formula	symmetry	system	theory	remark	result
Na2Pb3S4	R-3m	(10-110) surface	HSE06, as a correction to r²SCAN+rVV10	-	ionization energy I from DFT-HSE06 4.56 eV; electron affinity χ calculated with HSE06 3.05 eV
gadolinium tungsten oxide Gd6WO12	R-3	(0001) surface	HSE06, as a correction to r²SCAN+rVV10	-	ionization energy I from DFT-HSE06 6.80 eV; hybrid-functional (HSE06) electron affinity at the most stable facet 2.46 eV
lead tin telluride PbSnTe2	R-3m	(10-14) surface	HSE06, as a correction to r²SCAN+rVV10	about 0.5 eV less on a face of like energy	ionization energy I from DFT-HSE06 4.44 eV; hybrid-functional (HSE06) electron affinity at the most stable facet 3.79 eV
ilmenite cadmium metastannate	R-3	(11-20) surface	HSE06, as a correction to r²SCAN+rVV10	-	ionization energy I from DFT-HSE06 8.12 eV; electron affinity χ calculated with HSE06 5.29 eV
copper cadmium aluminum telluride CuCdAlTe3	C2221	(310) surface, against: InP	HSE06, as a correction to r²SCAN+rVV10	-	ionization energy I from DFT-HSE06 5.42 eV; electron affinity χ calculated with HSE06 3.51 eV
Al3AsTe3	Cm	(010) surface, atoms: as cut	HSE06, as a correction to r²SCAN+rVV10	-	ionization energy I from DFT-HSE06 4.61 eV; electron affinity χ calculated with HSE06 3.41 eV
rubidium lithium lead fluoride RbLiPbF6	P-31c	(10-10) surface	HSE06, as a correction to r²SCAN+rVV10	-	ionization energy I from DFT-HSE06 10.07 eV; hybrid-functional (HSE06) electron affinity at the most stable facet 4.36 eV
ordered Hf0.5Zr0.5O2	P21/c	(11-1) surface	HSE06, as a correction to r²SCAN+rVV10	-	ionization energy I from DFT-HSE06 8.44 eV; hybrid-functional (HSE06) electron affinity at the most stable facet 3.05 eV